DFT results

diamond cubic Si in #227, S_Si–Al_Si complex, charge 0, spin 1/2, about Cs symmetry, nucleus: Si with 4 Si at 2.35 to 2.36 Å, 5.78 Å from the atom with the most spin; HSE06 (remark: the isotropic part lacks core polarization); eigenvalue of A(²⁹Si) closest to zero -26.4 MHz; ²⁹Si A-tensor principal component of second-largest magnitude -26.7 MHz; silicon-29 hyperfine interaction along the principal axis of strongest coupling -30.8 MHz